Simulation summary

Formula; Case; Method; Remark; Nuclear quadrupole coupling constant C_Q of ⁷¹Ga [MHz]
a-InGaZnO4 at a low density of 5.53 g/cm³; "Ga atom (bonded to 5 O; 3.76 Å from the defect) at an O vacancy holding one H (charge +1; as H on metal; the missing O was bonded to 1 Ga and 3 Zn; nearest metals Ga at 1.9 Å, Zn at 2.1 Å, Zn at 2.7 Å, Zn at 3.3 Å and Zn at 3.4 Å)"; HSE06 on r2SCAN geometries; "such values missed their lab check; a learned potential made the glass"; -11.4